First-principles data

When cyclo[CH2CH2CH2CHCHCH] adsorbed on Al/Ru-terminated RuAl(110) is calculated with rev-vdW-DF2, the shortest C–Ru bond length between adsorbate and surface is 2.12 Å, the shortest H–Ru bond length between adsorbate and surface is 1.94 Å, the r_max(C–C), adsorbate-internal bonds is 1.54 Å and the d(C–H) in the adsorbate is 1.16 Å.